Simulation summary

When Ga₅Si₂As₅Se₄ (No. 5) is calculated with r2SCAN+rVV10, the shear elastic modulus is 24 GPa and the Young's modulus E is 60 GPa.
When CoGa₂ (No. 123) is calculated with r2SCAN meta-GGA, the shear elastic modulus is 72 GPa and the Young's modulus E is 184 GPa.
When Co₂AlSi₂ (No. 164) is calculated with r2SCAN meta-GGA, the shear elastic modulus is 113 GPa and the Young's modulus E is 285 GPa.
When Lu₄GeAs₃ (No. 221) is calculated with r2SCAN meta-GGA, the shear elastic modulus is 53 GPa and the Young's modulus E is 130 GPa.
We ran r2SCAN meta-GGA on Ca₂Nb₂O₇ (calcium pyroniobate) (No. 4) and found that its shear elastic modulus is 68 GPa and its Young's modulus E is 172 GPa.
We ran r2SCAN meta-GGA on ScMn₃Co₄Sb₄ (No. 215) and found that its shear elastic modulus is 62 GPa and its Young's modulus E is 153 GPa.
When PaNiC₂ (No. 129) is calculated with r2SCAN meta-GGA, the shear elastic modulus is 132 GPa and the Young's modulus E is 335 GPa.
We ran r2SCAN meta-GGA on CuIn₇Se₁₀ (No. 1) and found that its shear elastic modulus is 13 GPa and its Young's modulus E is 32 GPa.